Calculations on a neutral Ca monovacancy (VCa) in double perovskite calcium orthotellurate (under Ca-rich growth conditions, 2a site at x = 0, y = 0, z = 0) with DFT (r2SCAN) yield a unrelaxed formation energy of 11.12 eV.
With DFT (r2SCAN), we obtain for a neutral Ti vacancy in Hf7TiO16 (P1) (Ti-rich) a unrelaxed formation energy of 17.02 eV and a change of net moment of 2 μB.
Calculations on a neutral Ge monovacancy (VGe) in YPd$_2$Ge$_2$ (I4/mmm) (Ge-rich regime) with DFT (r2SCAN) yield a unrelaxed formation energy of 2.13 eV and a change of net moment of 0.0 μB.
With r²SCAN+rVV10, we obtain for a neutral Te monovacancy (VTe) in hexagonal zinc telluride (P6$_3$mc) (Te-rich regime) a unrelaxed formation energy of 4.42 eV and a change of net moment of 0.0 μB.
With DFT (r2SCAN), we obtain for a neutral Ba monovacancy (VBa) in BaAg$_2$Sn$_2$ (I4/mmm) (Ba-rich regime) a unrelaxed formation energy of 4.01 eV and a change of net moment of 0.0 μB.
With DFT (r2SCAN), we obtain for a neutral Ti monovacancy (VTi) in lanthanum dititanate (Cmc2$_1$) (under Ti-rich growth conditions, 4a site at x = 0, y = 0.34, z = 0.46) a unrelaxed formation energy of 17.04 eV and a change of net moment of 2 μB.
With r²SCAN+rVV10, we obtain for a neutral Mo monovacancy (VMo) in 3R-molybdenum ditelluride (R3m) (Mo-rich regime) a unrelaxed formation energy of 4.15 eV and a change of net moment of 0.0 μB.
Calculations on a neutral In vacancy in In2Te (Cmcm) (site 4c at 0 0.34 0.25, In-rich) with r²SCAN+rVV10 yield a unrelaxed formation energy of 0.65 eV.
Calculations on a neutral Mg vacancy in chopinite Mg3(PO4)2 (P21/c) (site 2a at 0 0 0, Mg-rich) with DFT (r2SCAN) yield a unrelaxed formation energy of 10.10 eV and a change of net moment of 2 μB.
Calculations on a neutral S monovacancy (VS) in Y$_2$ZnS$_4$ (Pnma) (Wyckoff 8d, x = 0.17, y = 0.52, z = 0.25, sulfur-rich growth) with DFT (r2SCAN) yield a unrelaxed formation energy of 4.67 eV and a change of net moment of 0.0 μB.
Calculations on a neutral S monovacancy (v$_{\mathrm{S}}$) in V$_7$S$_8$ (P$\bar{1}$) (2i site at (0.17, 0.55, 0.24), S-rich conditions) with DFT (r2SCAN) yield a unrelaxed formation energy of 4.19 eV and a change of net moment of -0.1 μB.
With DFT (r2SCAN), we obtain for a neutral Sr monovacancy (VSr) in ordered SrCd$_{0.5}$Zn$_{0.5}$OSe (P3m1) (Wyckoff position 1b at (1/3, 2/3, 0.48), in the Sr-rich limit) a unrelaxed formation energy of 9.12 eV.
With DFT (r2SCAN), we obtain for a neutral Rh monovacancy (VRh) in Sc$_3$Rh$_5$B$_2$ (P4/mbm) (Wyckoff position 2c at (0, 0.5, 0.5), Rh-rich limit) a unrelaxed formation energy of 2.90 eV and a change of net moment of 0.0 μB.
With DFT (r2SCAN), we obtain for a neutral Ti vacancy in ZrTi2O (Cmmm) (Ti-rich) a unrelaxed formation energy of 2.76 eV and a change of net moment of 0.0 μB.
With DFT (r2SCAN), we obtain for a neutral Mn monovacancy (VMn) in MnPd$_{12}$Ag$_3$ (P4/mmm) (Mn-rich regime) a unrelaxed formation energy of 2.85 eV and a change of net moment of -4.1 μB.
With DFT (r2SCAN), we obtain for a neutral Ti monovacancy (VTi) in anatase (titanium dioxide) (Ti-rich regime) a unrelaxed formation energy of 17.71 eV and a change of net moment of 2 μB.